At the TASK on r2SCAN geometries level, crystalline InGaZnO$_4$ (R3m) containing 7.7×10²⁰ cm⁻³ of substitutional Nb on 6.25% of the In positions (Ga and Zn each in their own layers, supercell of neutral dopants, lattice constants from undoped r2SCAN, 3m dopant site, SOC not included) (remark: not checked against measurements; another form is close in energy, and other methods may prefer it; dopant states pin the Fermi level, so the carrier count is an estimate) shows a mean energy of the second-lowest minority-spin Nb d level in the conduction band above the valence band edge of 5.12 eV, an energy of the bottom of the second-lowest minority-spin niobium d level in the conduction band above the valence-band maximum of 5.01 eV, an upper limit of the second-lowest minority-spin niobium d level inside the conduction band, above the VBM of 5.49 eV, a filling of the second-lowest minority-spin Nb d level in the conduction band of 0.0 % and a Nb character of the second-lowest minority-spin Nb-d level in the CB of 58 %.